Calculated properties

Compound & Case & Method & Remark & out-of-plane IR intensity per cell [km/mol] \\
\hline
SiO2(101) (α-cristobalite, 4.9 single silanols/nm²) & band of the Si-O stretch of O bonded to Hf and Si (mixed with the Hf-O stretch of O bonded to Hf and Si; one mode per cell) at the reacting site before the step O-HfBr3* + H2S → O-HfBr2(SH)* + HBr (earlier: HfBr4 binds at O-H and loses Br as HBr), cell area 1.6 nm² & PBEsol & not checked against measurements & 350 \\